We ran r2SCAN+rVV10 on the 121Sb Mössbauer spectrum of Ba2MgSb2 [Ibam] and found that its isomer shift against InSb (Sb) is 1.28 mm/s, its quadrupole coupling (Sb) is 2.13 mm/s, its field gradient Vzz (Sb) is -4.85 ×10²¹ V/m² and its field gradient's asymmetry (Sb) is 0.88.

We ran r2SCAN meta-GGA on Sc$_{2}$MgF$_{8}$ [No. 12] and found that its elastic constant (C11) is 250 GPa, its elastic constant (C12) is 48.4 GPa, its elastic constant (C13) is 81.6 GPa, its elastic constant (C22) is 211 GPa, its elastic constant (C23) is 35.1 GPa and its elastic constant (C33) is 83.7 GPa.

When TiAg$_{3}$Y$_{3}$Se$_{8}$ [No. 166] is calculated with r2SCAN+rVV10, the formation energy is -1.33 eV per atom.

When Y$_{2}$GeRuO$_{8}$ [No. 5] is calculated with r2SCAN meta-GGA, the calculated band gap is 0.64 eV.